| Crystal | Space group | System | Method | Remark | Result |
|---|---|---|---|---|---|
| polar Pca2₁ phase of Hf₀.₅Zr₀.₅O₂ with 6.25 cat.% Dy and compensating vacancies on 1.56% of O sites | - | cell and ions relaxed to zero stress, single Hf₁₅Zr₁₅Dy₂O₆₃ SQS cell, single-domain state, 1 along the long axis, 3 along P measured from the fluorite phase | HSE06 | not checked against measurements | stiffness matrix element C44 88 GPa; stiffness matrix element C55 75 GPa; stiffness matrix element C66 113 GPa |
| interstitial H in amorphous In-Ga-Zn-O with an In:Ga:Zn atomic ratio of 2:1:1 | - | charge -1 (hydroxyl), O–In bond lengths 2.13, 2.13 and 2.53 Å, H to next O 1.66 Å | r²SCAN | a learned potential made the glass; this method's wavenumbers just missed their lab check | O-H stretching vibration wavenumber without anharmonic correction 2949 1/cm; O–H distance 1.005 Å; net Bader charge of H 0.62 e |
| Ru(0001) surface with a 1/4 ML p(2×2) oxygen adlayer in hcp hollow sites | - | C atom (bonded to 3 H and Si; C-Si 1.89 Å; one of 2 alike) of intact adsorbed SiMe3(NHSiMe3), coverage 0.99 × 10¹⁴ cm⁻² | RPBE ΔSCF on r²SCAN+rVV10 geometries | its lab check passed, but had no case like this | binding energy Eb of the carbon 1s level with respect to the Fermi energy after calibration to one experimental line 283.56 eV |
| a-InGaZnO (In:Ga:Zn = 3:1:2) | - | O atom (bonded to 1 In, 1 Ga and 1 Zn; 2.85 Å from the defect) at interstitial H (charge +1; as a hydroxyl; nearest metals Zn at 2.2 Å, Ga at 2.5 Å, In at 2.6 Å, In at 2.9 Å and In at 2.9 Å) | r²SCAN | not checked against measurements; a learned potential made the glass; without the cell's charged background, about 0.2 eV higher per unit of positive charge; with the core hole its sign may differ | initial-state O 1s core-level shift (CLS) from the mean O binding energy in the defect-free film 0.29 eV; change in the atom's initial-state O 1s binding energy on introducing the defect 0.15 eV |
| diamond cubic silicon | - | nitrogen interstitial defect, spin state with total moment 1 μB for defect charge 0 and 0 μB for defect charge -1, metastable form of the defect at charge 0 | r²SCAN | other motions may carry the capture; such barriers missed their lab check, and real ones can be far lower | non-radiative electron-capture barrier by Marcus theory, starting from charge state 0 0.67 eV |
| NF₃ adsorbed on the clean Cu(111) surface | - | molecular adsorption, coverage 1.14 nm⁻² | r²SCAN+rVV10 | this method missed its lab check; at best metastable, as a reacted form is lower in r2SCAN+rVV10 | binding energy to the surface (negative if bound) -0.22 eV |
| B4 zinc oxide | - | zinc vacancy defect next to nitrogen at the oxygen position, charge 0, spin 1/2, about C1 symmetry, nucleus: Zn with 3 O at 1.96 to 1.99 Å and 1 N at 1.99 Å, 1.99 Å from the atom with the most spin | DD-PBE0 on HSE06 geometries | this charge is never the stable one | Voronoi spin population of the atom 0.011 electrons |
| β-gallium oxide | C2/m | palladium at the gallium position, lowest-energy structure taken separately for each charge | DD-r²SCAN | not checked against measurements | relaxation volume at charge +1, Fermi level at the top of the valence band 1.3 Å³; relaxation volume (charge state +1, electron reservoir at the CBM) 8.5 Å³; linear strain dependence of the formation energy under in-plane biaxial tension on (001), defect charge +1, Fermi level pinned at the valence band edge -13 meV/%; ∂E_form/∂ε for [100] uniaxial loading with free lateral relaxation, tensile strain positive, charge +1, Fermi energy at the VBM 7 meV/% |